TlHgRuCl<sub>6</sub> (C2, no. 5) was studied in r2SCAN+rVV10 shifted to the HSE06 gap, where its calculated onset above band gap equals 0.02 eV, its onset of direct absorption at 10 per μm equals 1.87 eV, its direct absorption at 589 nm equals 6.7 per μm and its efficiency of an ideal solar cell 0.5 μm thick by direct absorption equals 23.8 %.
KBiP2S6 (P21) was studied in r2SCAN shifted to the HSE06 gap+SOC, where its calculated onset above band gap equals 0.16 eV, its onset of direct absorption at 10 per μm equals 2.74 eV, its direct absorption at 589 nm equals 0.00 per μm and its efficiency of an ideal solar cell 0.5 μm thick by direct absorption equals 10.8 %.
Within r2SCAN+U shifted to the HSE06 gap, BiZnCoO<sub>5</sub> (P2<sub>1</sub>/c, no. 14) is found to have a calculated onset above band gap of 0.17 eV, an onset of direct absorption at 10 per μm of 2.68 eV, a direct absorption at 589 nm of 1.4 per μm and an efficiency of an ideal solar cell 0.5 μm thick by direct absorption of 19.0 %.
Within r2SCAN+rVV10 shifted to the HSE06 gap, 2H-tungsten ditelluride is found to have a calculated onset above band gap of 0.12 eV, an onset of direct absorption at 10 per μm of 1.61 eV, a direct absorption at 589 nm of 22 per μm and an efficiency of an ideal solar cell 0.5 μm thick by direct absorption of 29.5 %.